First-principles data

[GGA-PBEsol] In4Sn (C2/m), Pb_Sn center, 1 in every 6 substituted: ⟨dNN⟩ (dopant site, 8-fold coordination) = 3.137 Å, ΔV_atom/V_atom = 0.674 %
[DFT-LDA] Sr2IrCu3Ga4 (P-4m2), neutral Ir interstitial, 30-atom cell, from the pure elements (remark: doubtful: it includes the strain energy of another functional's geometry): ΔEf = 0.41 eV
[SOGGA11] BaMgInGa3 (P3m1): formation energy from the elements = -0.36 eV/atom
[mBEEF] TaSe2H (R3m): directionally averaged hole effective mass (harmonic mean) = 0.992 mₑ
[GAM] CsFeF4 (P4/nmm), Rb_Cs center (site 2 of 2), 1 in every 4 substituted (remark: not the ground state): substitution energy = 0.05 eV
[TASK] Ca4IrO6 (R-3c), Mg_Ca center (6-fold site), 1 in every 16 substituted: calculated largest eigenvalue gap in the neighborhood of the Fermi level = 3.027 eV, calculated electronic gap between occupied and empty levels = 0.000 eV
[DFT-LDA] (100) CaRhP surface (I41md), film 8.2 angstroms in thickness: DOS near EF (about ±0.2 eV) = 0.498 states/eV per atom
[r²SCAN] ScFeSi (P4/nmm), Cu_Fe center, 1 in every 8 substituted: cell parameter a = 3.897 Å, c lattice constant = 6.098 Å, ⟨dNN⟩ (dopant site, 4-fold coordination) = 2.382 Å, ΔV_atom/V_atom = 0.005 %
[HSE] ZrAuGe2 (P4/nmm): calculated VBM–CBM gap = 0.00 eV
[GGA-PBEsol] (100) SrScAs surface (P4/nmm), film 14.9 angstroms in thickness: surface energy = 0.87 J/m²
[HSE12s] (110) Pd2Au6Al surface (C2/m), film 11.6 angstroms in thickness (remark: doubtful: it includes the strain energy of another functional's geometry): surface energy = 1.14 J/m²
[HSE] (11-20) FrOsF6 surface (R-3), film 8.1 angstroms in thickness: VBM depth below vacuum = 8.50 eV
[GGA-PBEsol] calcium squarate (I41/amd): atomic volume = 13.5 Å³/atom
[sX-LDA] LaMnOTe2 (C2/m), Sb_Te center (3-fold site), 1 in every 12 substituted (remark: not the ground state): total spin magnetic moment of the cell = 26.21 μB, largest on-site spin moment = 4.650 μB
[GGA-PBEsol] SrAg2In5, (010) film, about 12 Å thick (on the ordered crystal's own axes): cell parameter a = 4.410 Å, lattice parameter b = 10.90 Å, average nearest-neighbor distance ⟨dNN⟩ = 2.868 Å, thickness between the outermost atoms = 11.36 Å
[HSE] (11-20) BaMg2Zn2Ge2 surface (R-3m), film 11.2 angstroms in thickness (remark: doubtful: this k-mesh is coarse for a metal): E_vac − EF = 3.24 eV